## orthorhombic ordered SnS0.5Se0.5 in Pmn21, -2% (010) biaxial strain
DFT (LDA) results
energy difference ΔE with respect to the unstrained lattice: 6.206 meV/atom
mean in-plane stress σ∥ (positive = tensile): -2.134 GPa

## tetragonal CsBrF in I4/mmm, -1.5% (001) biaxial strain
PET-OMAD-S (machine-learned potential) results
energy difference ΔE with respect to the unstrained lattice: 1.614 meV/atom
mean in-plane stress σ∥ (positive = tensile): -0.583 GPa

## hexagonal tungsten monophosphide in P-6m2, (0001) plane strained biaxially by +3%, remaining dimensions unchanged
PET-OMat-S (machine-learned potential) results
energy difference ΔE with respect to the unstrained lattice: 36.10 meV/atom
mean in-plane stress σ∥ (positive = tensile): 12.35 GPa

## tetragonal MnFePd6 in P4/mmm, (001) plane strained biaxially by +1.5%, remaining dimensions unchanged
DFT-PBEsol results
remark: doubtful
energy difference ΔE with respect to the unstrained lattice: 7.805 meV/atom